First-principles data

bare Al(111), ordered monolayer of the alkyne C12H5F17 (R-C≡CH → RCC* + ½ H2, R = 1H,1H,2H,2H-perfluorodecyl), 2.42 molecules per nm², 1 per cell / rev-vdW-DF2 (remark: this kind of calculation missed its lab check; such changes were mostly too negative; a thicker slab binds a little more weakly) / WF shift vs. uncoated substrate: 0.09 eV
monoclinic HfO2 (space group P2_1/c), pair made of a Mg-on-Hf substitution and a S-on-O substitution (MgHf–SO), charge -2, on the O site with 3 Hf at 2.04 to 2.14 Å / r2SCAN meta-GGA (remark: such values missed their lab check) / initial-state ΔBE(O 1s) vs. defect-free crystal (single atom at r = 3.7 Å from defect center): -0.49 eV / initial-state ΔBE(O 1s) vs. defect-free crystal (single atom at r = 3.9 Å from defect center): -0.34 eV / initial-state ΔBE(O 1s) vs. defect-free crystal (single atom at r = 4.0 Å from defect center): -0.40 eV / initial-state ΔBE(O 1s) vs. defect-free crystal (single atom at r = 4.9 Å from defect center): -0.54 eV
cubic Y2O3 (space group Ia-3), Cu-on-Y substitution (CuY), charge -1, spin 1/2, on the Y site with 6 O at a mean 2.28 Å, about C1 symmetry, nucleus: Cu with 4 O at 1.96 to 2.13 Å, part of the defect and with the most spin / r2SCAN on HSE06 geometries (remark: transition-metal guests' couplings missed their lab check; much of the isotropic part may be the PAW potential's error; the orbital term is left out, and may be large) / isotropic hyperfine coupling constant a_iso for ⁶³Cu: -301 MHz
o-Hf0.5Zr0.5O2(100) on a-SiO2, Si atom (bonded to 4 O at 1.58 to 1.69 Å; 2.6 Å from the defect's centre; 0.9 Å into the amorphous SiO2 from the interface) at an O vacancy (charge +2; 0.4 Å into the orthorhombic Hf0.5Zr0.5O2 from the interface) in a stack / PBEsol ΔSCF on HSE06 geometries (remark: atoms' shifts narrowly missed their lab check; one small model of the interface; the alloy is an ordered stand-in; the frozen core made Si's shifts 12% too large in test molecules) / Si 2p core-level shift relative to the same atom in the defect-free structure: 0.73 eV / Si 2p chemical shift due to initial-state effects, relative to the same atom in the defect-free system: 0.64 eV / Si 2p ΔBE, final-state part (with defect minus without, same atom): 0.09 eV
SnS2 (space group P-3m1), 1T polytype, in shear on (0001) along [2-1-10], other stresses relaxed / r2SCAN+rVV10 (remark: the indices depend on the axes' setting, which may be turned 180° about c from the usual one) / strain normal to the shear plane at 1.4% shear strain: 0.0 % / strain normal to the shear plane at 3.5% shear strain: 0.3 % / strain normal to the shear plane at 5.2% shear strain: 0.6 % / strain normal to the shear plane at 6.1% shear strain: 0.8 % / strain normal to the shear plane at 7% shear strain: 1.0 % / strain normal to the shear plane at 7.8% shear strain: 1.2 %
gaseous TeH(NHtBu)⁻, doublet, in loosely held pieces, anion of: (tert-butylamido)hydridotellurium / ωB97X-D3(BJ) / Hirshfeld charge on Te: -0.73 e / Hirshfeld ρs(Te): 0.00
interstitial O near the interface of SiO2 on 4H-SiC(11-20), 0.8 Å into the amorphous SiO2 from interface 1, bonded to 2 Si at charge 0, bonded to 2 Si at charge -2 / r2SCAN meta-GGA (remark: one site in one model; shallow levels aren't counted; includes a wider rearrangement of the stack; its rebonding leaves an atom further out short of a bond; the defect moves or rebonds away from this site; its depth differs with its charge) / stable charge state q at EF = EV (4H-SiC): 0.00 e / stable defect charge in the n-type limit (EF = E_CBM) of 4H-SiC: -2 e
MFM capacitor at V = 0 (film: Pca21 Hf0.5Zr0.5O2 (001), both electrodes: W (110)), 8 cation planes thick, ordered alloy, bcc W strained to fit the film, abrupt single-domain model, polarization counted from cubic fluorite, with Pt in place of the metal of the electrode's first plane at its top interface, polarized toward the top interface / r2SCAN+rVV10 (remark: not checked against measurements; an electrode reconstructed) / out-of-plane electric field in the film (negative when opposite to the polarization): 8.0 MV/cm